Formula & Case & Method & Remark & Result \\
\hline
N dangling bond (backed by three Si) with S in place of the N near the interface of Si3N4 on Si(111) & in the amorphous Si₃N₄, 5.1 Å away from interface 1 & HSE & one site in one model; not checked against measurements & passivation reaction energy (negative if exothermic) exchanging atoms with orthorhombic S8 and N2 molecules (Fermi level at mid-gap of Si) 0.87 eV \\
S_N at an interfacial N dangling bond with three Ga back-bonds in SiO₂ on the polar faces of Al₀.₂₅Ga₀.₇₅N & 1.1 Å from the SiO₂/N-face Al₀.₂₅Ga₀.₇₅N(0001̄) interface (interface 2), on the Al₀.₂₅Ga₀.₇₅N side & HSE & one site in one model; not checked against measurements & passivation reaction energy (negative if exothermic) exchanging atoms with orthorhombic S8 and N2 molecules (Fermi level at mid-gap of Al0.25Ga0.75N) -1.54 eV \\